Al4BAs5 in R3m
functional: r2SCAN
calculated band gap E$_{g}$: 0.64 eV

orthorhombic Au5 Ti1 in Cmmm, no. 65
functional: PBEsol+DMFT
calculated band gap E$_{g}$: 0.00 eV

RbSnTe2F in P21/m, no. 11, using the RbSnSe2F cell parameters
functional: HSE06
calculated band gap E$_{g}$: 0.00 eV

hexagonal close-packed Ru, -2% [1$\bar{1}$00] uniaxial strain
functional: LDA (VWN)+SOC
calculated band gap E$_{g}$: 0.00 eV
measured: unstrained Ru (hexagonal, P63/mmc): band gap 0 eV (a metal, no gap)